Calculations on neutral arsenic on the gallium site (AsGa) (site 2 of 2) in Ga4Al3As7 (space group P1, #1) (42-atom cell, from the pure elements) with SOGGA11 (remark: doubtful: it includes the strain energy of another functional's geometry) yield a ΔEf of 2.2 eV. With r²SCAN, we obtain for YSc4Pd5(1 0 1) surface (space group P4/mmm, #123) (9.8 Å film) a work function of 3.6 eV. With r²SCAN, we obtain for the (010) surface of La2Mn2CGe2 (space group C2/m) (8.2 Å film) a D(E) averaged from about 0.2 eV below to about 0.2 eV above EF of 0.609 states/eV per atom, a spin polarisation of the electronic states near the Fermi level of 2.09 % and a maximum local spin moment of 3.291 μB. Calculations on a neutral aluminum vacancy (VAl) in Nb8Al (space group Fmmm, #69) (36-atom cell) with r2SCAN+SOC yield a D(E) averaged from about 0.4 eV below to about 0.4 eV above EF of 1.073 states/eV per atom. With GGA-PBEsol, we obtain for neutral tellurium on the germanium site (TeGe) (site 5 of 6) in SnGe6STe6 (space group Cm, #8) (42-atom cell) a computed HOMO-LUMO gap of 0.000 eV. With optPBE-vdW, we obtain for Cs3KNiO4 (space group Cm, #8) a D(E) averaged from about 0.4 eV below to about 0.4 eV above EF of 0.659 states/eV per atom, a spin polarisation of the electronic states near the Fermi level of -76.60 % and a maximum local spin moment of 0.840 μB. Calculations on neutral copper on the aluminum site (CuAl) (next to 10 Al and 2 Cu) in CuAl7 (space group Fm-3m, #225) (64-atom cell) with rev-vdW-DF2 yield a D(E) averaged from about 0.4 eV below to about 0.4 eV above EF of 0.368 states/eV per atom. With r2SCAN+SOC, we obtain for ScHfN2(11-20) surface (space group R-3m, #166) (7.9 Å film) (remark: doubtful: it includes the strain energy of another functional's geometry) a surface energy γ of 3.1 J/m^2. With GGA-PBEsol, we obtain for Mn2Fe4PdNi5 (space group P2/m, #10) a length of lattice vector a of 5.012 Å, a cell length b of 3.568 Å and a c of 7.931 Å. Calculations on the (10-10) surface of Li3CeSb2 (space group P-3m1) (15.7 Å film) with PBEsol+SOC yield a total magnetic moment per atom of 0.2 μB per atom. Calculations on Pd5Al2 (space group C2/c, #15) with HSE yield a computed band gap of 0.0 eV. With r²SCAN, we obtain for LaScAgGa (space group F-43m, #216) a D(E) averaged from about 0.4 eV below to about 0.4 eV above EF of 0.799 states/eV per atom. Calculations on Hf3SSe2Te3 (space group R3, #146) with rev-vdW-DF2 yield a volume per atom of 27 Å³/atom. With r2SCAN+D3(BJ), we obtain for the (010) surface of LaRh2Zn5 (space group Immm) (11.2 Å film) a work function of 4.0 eV. Calculations on Bi substituting for Fe (next to 8 Fe) in Fe3Si (space group Fm-3m) (1 in 24) with AM05 yield a D(E) averaged from about 0.4 eV below to about 0.4 eV above EF of 0.943 states/eV per atom, a spin polarisation of the electronic states near the Fermi level of 0.27 %, a total magnetization of the cell of 35.72 μB and a maximum local spin moment of 2.621 μB. With HSE, we obtain for Ba2MgS2I2(1 0 0) surface (space group I4/mmm, #139) (9.9 Å film) an E_vac − E_CBM of 2.1 eV.